Simulation summary

* orthorhombic AgPS (Pnma, no. 62), +1.2% equibiaxial strain in (001): r2SCAN cell parameter a 12.14 Å, b lattice parameter 3.584 Å, c 5.804 Å, D_calc 4.496 g/cm³, mean nearest-neighbor separation 2.187 Å, minimum first-shell coordination distance d_min of P 2.075 Å
* monoclinic HfRuI₂Br₄ (C2/m, no. 12): TM (remark: doubtful: it includes the strain energy of another functional's geometry) formation enthalpy -1.1 eV/atom
* monoclinic Al₂P (C2/m, no. 12): r2SCAN density of electronic states g(E) within roughly 0.4 eV on either side of the Fermi level 0.375 states/eV per atom
* orthorhombic Sr₂OI₂ (Ibam, no. 72), +2% (100) biaxial strain, out-of-plane dimension fixed: HSEsol+SOC calculated Eg 3.9 eV
* Zr3Pt3GeSi2 (Imm2): PET-OMat-S (machine-learned potential) bulk modulus B 153 GPa
* trigonal Ca₃Zn₃S₅Se (P3m1, no. 156): r2SCAN (remark: without LO-TO splitting) highest-frequency Γ mode without LO–TO splitting 376 cm-1
* CuAu-ordered copper aluminum sulfide, at p = 9 GPa: r2SCAN mean phonon thermal conductivity κph at a temperature of 300 K 12.64 W/m·K, basal-plane (⊥ c) lattice thermal conductivity at room temperature 13.79 W/m·K, isotopically pure lattice thermal conductivity κ_pure at room temperature, averaged over x, y and z 12.78 W/m·K
* LaNiCuGa (R3m), +3% uniaxial strain along [1-100]: MACE-MPA-0 (machine-learned potential) volume 19 Å³ per atom